First-principles data

compound	symmetry	case	functional	remark	result
HfN	Fm-3m	diffusion of interstitial Ar, stable configuration: substitutional Ar on the N sublattice plus the ejected N atom	r2SCAN	not checked against measurements; the small cell strains the interstitial, raising its energy; the small cell strains the saddle, raising its energy	3D migration energy barrier E_m without zero-point correction 2.18 eV; zero-point-corrected energy barrier to three-dimensional migration 2.16 eV
Ta	P4_2/mnm	diffusion of interstitial He	RPBE on rescaled r²SCAN geometries	not checked against measurements	3D migration energy barrier E_m without zero-point correction 0.51 eV; activation energy for three-dimensional migration including r2SCAN zero-point energy 0.53 eV
IrO2	P4_2/mnm	diffusion of interstitial N, stable configuration: substitutional N on the O sublattice plus the ejected O atom	PBEsol on rescaled r²SCAN geometries	not checked against measurements	3D migration energy barrier E_m without zero-point correction 2.36 eV; activation energy for three-dimensional migration including r2SCAN zero-point energy 2.30 eV
PtAl2	Fm-3m	diffusion of interstitial P, stable configuration: substitutional P on the Pt sublattice plus the ejected Pt atom	r2SCAN	not checked against measurements; the lowest interstitial has a host atom off its site, which may take a high barrier to reach; in the undisturbed crystal it would dissolve less, bind to vacancies much more strongly and perhaps move faster; reaching this path from the most stable site may cost more	3D migration energy barrier E_m without zero-point correction 2.24 eV; zero-point-corrected energy barrier to three-dimensional migration 2.24 eV
WN	Pm-3m	diffusion of interstitial S, stable configuration: substitutional S on the N sublattice plus the ejected N atom	r²SCAN+rVV10 on rescaled r²SCAN geometries	not checked against measurements; the lowest interstitial has a host atom off its site, which may take a high barrier to reach; in the undisturbed crystal it would dissolve less, bind to vacancies more strongly and perhaps move faster; a lower path may have been missed	3D migration energy barrier E_m without zero-point correction 4.76 eV; activation energy for three-dimensional migration including r2SCAN zero-point energy 4.73 eV
Al	Fm-3m	diffusion of interstitial He	PBEsol on rescaled r²SCAN geometries	not checked against measurements	3D migration energy barrier E_m without zero-point correction 0.17 eV; activation energy for three-dimensional migration including r2SCAN zero-point energy 0.13 eV
NiAl	Pm-3m	diffusion of interstitial I, stable configuration: substitutional I on the Al sublattice plus the ejected Al atom	RPBE on rescaled r²SCAN geometries	not checked against measurements; the lowest interstitial has a host atom off its site, which may take a high barrier to reach; the small cell strains the interstitial, raising its energy; the small cell strains the saddle, raising its energy; reaching this path from the most stable site may cost more	3D migration energy barrier E_m without zero-point correction 0.57 eV; activation energy for three-dimensional migration including r2SCAN zero-point energy 0.56 eV
VC	Fm-3m	diffusion of interstitial F, stable configuration: substitutional F on the C sublattice plus the ejected C atom	PBEsol on rescaled r²SCAN geometries	not checked against measurements; run without spin, though r2SCAN would give the crystal moments; the small cell strains the saddle, raising its energy; a lower path may have been missed	3D migration energy barrier E_m without zero-point correction 3.84 eV; activation energy for three-dimensional migration including r2SCAN zero-point energy 3.85 eV